Sn2Au3Pd4 (#12) | PBEsol | lowest optical phonon at the zone centre (negative if imaginary) 42.27 cm⁻¹
Bi8Pd3Pt (#148) | PBEsol | lowest optical phonon at the zone centre (negative if imaginary) 32.88 cm⁻¹
InSn3Se4 (P4/mmm) | PBEsol | lowest optical phonon at the zone centre (negative if imaginary) 34.02 cm⁻¹
Mg4Ca3 (#176) | PET-OMat-S (machine-learned potential) | lowest optical phonon at the zone centre (negative if imaginary) 77.29 cm⁻¹
Sc6SeS5 (#12) | SevenNet-l3i5 (machine-learned potential) | lowest optical phonon at the zone centre (negative if imaginary) 50.46 cm⁻¹
AuPb2I7 (#2) | PBEsol | lowest optical phonon at the zone centre (negative if imaginary) 21.73 cm⁻¹
MoNb4Ge3 (#140) | SevenNet-0 (machine-learned potential) | lowest optical phonon at the zone centre (negative if imaginary) 62.02 cm⁻¹
Ga2In3Te5 (#139) | PBEsol | lowest optical phonon at the zone centre (negative if imaginary) 26.47 cm⁻¹
RhPt2Al3 (P4/mmm) | PET-OMAD-S (machine-learned potential) | lowest optical phonon at the zone centre (negative if imaginary) 56.26 cm⁻¹
CdAg2SiTe4 (#121) | PBEsol | lowest optical phonon at the zone centre (negative if imaginary) 29.46 cm⁻¹
Ti5Rh4Pd (P4/mmm) | PET-MAD-S 1.6 (machine-learned potential) | lowest optical phonon at the zone centre (negative if imaginary) 44.08 cm⁻¹
InAlTe3 (P21/c) | PET-OMAD-S (machine-learned potential) | lowest optical phonon at the zone centre (negative if imaginary) 19.71 cm⁻¹
AuSb2S2 (#11) | rVV10 | lowest optical phonon at the zone centre (negative if imaginary) 40.82 cm⁻¹
BiCuBa (#109) | MACE-MPA-0 (machine-learned potential) | lowest optical phonon at the zone centre (negative if imaginary) 44.23 cm⁻¹
MoTaO4 (#109) | PET-OMat-S (machine-learned potential) (remark: doubtful: it relaxed to a cell whose proportions differ from the given one's by over 8%) | lowest optical phonon at the zone centre (negative if imaginary) 103.9 cm⁻¹
CoIr (#141) | PBEsol | lowest optical phonon at the zone centre (negative if imaginary) 152.8 cm⁻¹
ZrRuIrAl (F-43m) | PET-OMat-S+D3(BJ) (machine-learned potential) | lowest optical phonon at the zone centre (negative if imaginary) 192.6 cm⁻¹
PdSrF6 (#166) | SevenNet-l3i5 (machine-learned potential) | lowest optical phonon at the zone centre (negative if imaginary) -47.12 cm⁻¹
Mo4VGeSi2 (#140) | PBEsol | lowest optical phonon at the zone centre (negative if imaginary) 130.1 cm⁻¹
TiMn2S4 (#12) | r2SCAN (remark: doubtful) | lowest optical phonon at the zone centre (negative if imaginary) 95.97 cm⁻¹
VRuCoGa (F-43m) | MACE-MPA-0 (machine-learned potential) | lowest optical phonon at the zone centre (negative if imaginary) 197.0 cm⁻¹
L12 PdCo3 | MACE-MPA-0 (machine-learned potential) | lowest optical phonon at the zone centre (negative if imaginary) 92.26 cm⁻¹
NbMo2 (I4/mmm) | PBEsol | lowest optical phonon at the zone centre (negative if imaginary) 195.7 cm⁻¹
Sn2La2Sr (#127) | PBEsol | lowest optical phonon at the zone centre (negative if imaginary) 15.93 cm⁻¹